Calculated properties

HISS gives Ge_In + H near the interface of amorphous Al2O3 on amorphous In3GaZn2O8 (2.3 Å into the amorphous In3GaZn2O8 from interface 1) (remark: one site in one model; not checked against measurements) an energy change on passivation, atoms exchanged with H2 molecules, Fermi level at midgap of amorphous In3GaZn2O8 (negative if exothermic) of -2.53 eV.
DFT (r2SCAN) predicts that defect complex of an oxygen vacancy and an added hydrogen atom near the a-SiO2/a-InGaZnO4 heterointerface (model 2) (0.4 Å into the amorphous SiO2 from interface 1) (remark: one site in one model; includes a wider rearrangement of the stack; the passivant doesn't stay bonded at the defect; an unsure charge correction; its depth differs with its charge; not checked against measurements) has an energy change on passivation, atoms exchanged with H2 molecules, Fermi level at midgap of amorphous InGaZnO4 (negative if exothermic) of -2.13 eV.
DFT (r2SCAN) predicts that a near-interface O vacancy with 2 incorporated H atoms in an amorphous Al2O3/bixbyite In2O3(001) stack (0.1 Å into the amorphous Al2O3 from interface 1) (remark: one site in one model; a nearby site is lower; a lower state of another sort isn't counted; a lower structure may be missing; the passivant doesn't stay bonded at the defect; the defect moves or rebonds away from this site; includes a wider rearrangement of the stack; an unsure charge correction; not checked against measurements) has a passivation energy E_pass relative to H2 molecules at E_F = E_VBM + E_g/2 of bixbyite In2O3 (< 0 if exothermic) of -3.40 eV.
HISS gives O vacancy with added H near the amorphous HfO2/amorphous In2O3 interface (0.0 Å into the amorphous HfO2 from interface 1) (remark: one site in one model; a lower structure may be missing; the passivant doesn't stay bonded at the defect; includes a wider rearrangement of the stack; its depth differs with its charge; not checked against measurements) an energy change on passivation, atoms exchanged with H2 molecules, Fermi level at midgap of amorphous In2O3 (negative if exothermic) of -2.77 eV.
DFT (r2SCAN) predicts that O vacancy with added H near the amorphous Al2O3/amorphous InGa3Zn2O8 interface (0.7 Å into the amorphous Al2O3 from interface 1) (remark: one site in one model; a lower structure may be missing; the passivant doesn't stay bonded at the defect; includes a wider rearrangement of the stack; not checked against measurements) has an energy change on passivation, atoms exchanged with H2 molecules, Fermi level at midgap of amorphous InGa3Zn2O8 (negative if exothermic) of -1.90 eV.
hybrid DFT (HSE06) gives V_O + 2 H near the a-HfO2/a-InGaZn4O7 interface (0.9 Å into the amorphous InGaZn4O7 from interface 2) (remark: one site in one model; a nearby site is lower; a lower state of another sort isn't counted; a lower structure may be missing; the passivant doesn't stay bonded at the defect; not checked against measurements) an energy change on passivation, atoms exchanged with H2 molecules, Fermi level at midgap of amorphous InGaZn4O7 (negative if exothermic) of -3.52 eV.
DFT (r2SCAN) gives a regular C-C bond with added 2 H near the interface of SiO2 on the polar faces of 4H-SiC (model 4) (1.1 Å into the 4H-SiC from interface 1, the Si face, (0001), of 4H-SiC against SiO2) (remark: one site in one model; the defect moves or rebonds away from this site; not checked against measurements) a ΔE_r for passivation at E_F = (E_c + E_v)/2 of 4H-SiC (atoms exchanged with H2 molecules, negative = exothermic) of -0.08 eV.
hybrid DFT (HSE06) predicts that a Si dangling bond (backed by three Si, a centre of the Pb family) with added H near the interface of SiO2 on Si(001) (model 3) (0.9 Å into the Si from interface 1) (remark: one site in one model; a lower structure may be missing; this method missed its lab check) has a ΔE_rxn for passivation (ref. molecular H2, E_F at Si midgap, neg. = exothermic) of -1.17 eV.